Simulation summary

DD-RSH-CAM predicts that K3VO4 (tripotassium orthovanadate) (space group P213, #198) has a computed band-gap energy of 8.2 eV.